crystal & space group & case & functional & result \\
\hline
Co$_3$Cu$_3$Al$_2$ & #38 & - & PET-OMat-S (machine-learned potential) & shear modulus (Hill average) 55.39 GPa; Young's modulus (Hill average) 148.1 GPa; Poisson's ratio (Hill average) 0.337; longitudinal speed of sound in a polycrystal 5.500 km/s; transverse speed of sound in a polycrystal 2.729 km/s; elastic Debye temperature 401.0 K \\
TaRh$_2$ & #12 & - & PET-OMat-S (machine-learned potential) & formation energy -0.57 eV/atom \\
Ba$_2$LuWO$_6$ & #123 & ε_[100] = -1%, uniaxial & MACE-MPA-0 (machine-learned potential) & energy relative to the unstrained cell 0.983 meV/atom; uniaxial stress, positive in tension -2.113 GPa \\
WMoO$_6$ & #123 & at 7.5 GPa & PBEsol & volume 13.3 Å³/atom \\